At the r2SCAN+rVV10 level, the reaction Si-O + CH3OH → Si-OCH3 + H-O of one molecule with one Si-O bond in BPSG (Si28B6P4O75 model, Si:B:P = 14:3:2) (at one 1.64 Å bond picked for a low product, with the attacked Si bonded to 4 O, and the leaving O to 1 P and 1 Si at an angle of 137° to the bond, with the molecule beside it, before it reacts) (remark: the glass is a bond-switching model) shows a q_Bader(attacked Si) of 3.26 e, a QTAIM charge of the leaving O atom of -1.60 e, a Bader charge on the O atom of the molecule of -1.16 e and a QTAIM charge of the transferred H atom of 0.60 e. According to r2SCAN+rVV10, the reaction Si-O + HBr → Si-Br + H-O of one molecule with one Si-O bond in amorphous MgSiO3 network (bare glass, at a typical 1.61 Å Si–O bond, attacked Si bonded to 4 O, leaving O to 1 Si and 2 Mg at 112° and 125° to the bond) (remark: a learned potential made the glass) has a q_Bader(attacked Si) of 3.22 e and a QTAIM charge of the leaving O atom of -1.63 e. At the r2SCAN+rVV10 level, the reaction Si-O + CH3OH → Si-OCH3 + H-O of one molecule with one Si-O bond in amorphous HfSiO4 network (a single Si–O bond of 1.6 Å picked for a low-lying TS, where the attacked Si has 4 O neighbours and the leaving O has 1 Si and 1 Hf, inclined at 151° to the bond, in the reacted structure) (remark: a learned potential made the glass; other bonds change too; the attacked bond doesn't fully break) shows a q_Bader(attacked Si) of 3.23 e, a QTAIM charge of the leaving O atom of -1.41 e, a Bader charge on the O atom of the molecule of -1.36 e and a QTAIM charge of the transferred H atom of 0.64 e. According to r2SCAN+rVV10, the reaction Si-H + H2S → Si-SH + H2 of one molecule with one Si-H bond in a-Si:H with C_H = 10 at.% (simulation cell: H12Si108) (at one 1.5 Å bond picked for a low transition state, with the attacked Si bonded to 1 H and 3 Si, and the leaving H to 1 Si, with the molecule beside it, before it reacts) (remark: a learned potential made the glass; other bonds change too) has a q_Bader(attacked Si) of 0.59 e, a QTAIM charge of the leaving H atom of -0.64 e, a Bader charge on the S atom of the molecule of -0.06 e and a QTAIM charge of the transferred H atom of 0.02 e.